Calculated properties

crystal & case & theory & remark & result \\
\hline
aqueous cleavage of the Si-C bond of Si(OH)2-CH2 in the ring Si(OH)2CH2(SiH2CH2) (a cluster model of SiC or SiCO) by water & 3 further explicit waters, in pure water, direct path with no adduct & PBE0-D3(BJ)/SMD//B3LYP-D4 & this method missed its lab check & free energy of the pre-reaction complex with respect to the isolated reactants at 25 °C 10.2 kJ/mol; ΔG‡ (separated-reactant reference), TS with Si-O formation, Si-C cleavage, 4 H transfers, 25 °C 119.4 kJ/mol; product-complex free energy at 25 °C, referenced to the free reactants -140.2 kJ/mol \\
surface reaction SiHCl$_3$_ad → SiHCl$_2$_ad + Cl_ad on Si-terminated CoSi$_2$(111) in the presence of 5.4 coadsorbed Co per nm² & 1.12 nm² cell & harmonic transition-state theory on rev-vdW-DF2 & this method missed its lab check on clean surfaces' barriers; it may split as it lands; the program warned about an electronic state; DFT didn't follow the whole path & log10 of the forward rate coefficient in s⁻¹ at 200 °C 9.9; log10 of the forward rate coefficient in s⁻¹ at 300 °C 10.4; log10 of the forward rate coefficient in s⁻¹ at 400 °C 10.7 \\